{"formula": "A-lanthanum oxide", "case": "Mn_La, charge +1, spin 3/2, about Cs symmetry, nucleus: La with 7 O at 2.35 to 2.71 Å, 4.02 Å from the atom with the most spin, mean of 2 alike", "xc": "HSE06", "remark": "hardly checked against measurements for such a metal; this charge is never the stable one; the isotropic part lacks core polarization", "principal ¹³⁹La hyperfine coupling of smallest magnitude [MHz]": 5.71, "intermediate-magnitude principal value of the HFC tensor A(¹³⁹La) [MHz]": 6.11, "largest-magnitude principal value of the ¹³⁹La hyperfine tensor [MHz]": 8.27}